First-principles data

* Nb2VIr5 (space group Amm2): r²SCAN average distance from Nb to its 12 nearest neighbors 2.769 Å
* Nb3 Pt5 Ta1 (space group Imm2, orthorhombic): r²SCAN average distance from Nb to its 12 nearest neighbors 2.869 Å
* W3Ta2NbPt6 (space group C2/m): r²SCAN average distance from Nb to its 12 nearest neighbors 2.814 Å, average distance from Ta to its 12 nearest neighbors 2.814 Å
* Ir8 Nb3 Ta1 (space group P1, triclinic): r²SCAN average distance from Nb to its 12 nearest neighbors 2.810 Å
* Mo3 Nb3 Pt4 W6 (space group Fmm2, orthorhombic): PBEsol average distance from Nb to its 12 nearest neighbors 2.814 Å